Within LDA, W₂TiGeSi₅ in #107 (+1% biaxial strain parallel to (001)) is found to have a calculated band-gap energy of 0.00 eV.
Cd₃PdN in #221 was studied in PBEsol, where its calculated band-gap energy equals 0.00 eV.
GaN in P63mc (on the lattice of NbN) was studied in r²SCAN+SOC, where its calculated band-gap energy equals 0.86 eV. In experiments on unstrained GaN (P63mc), the band gap is 3.39 eV (300 K).
wurtzite AlP in P63mc (at 2 GPa) was studied in LDA, where its calculated band-gap energy equals 1.85 eV. In the lab, AlP (F-43m) at ambient pressure shows a band gap of 2.45 eV (300 K, indirect).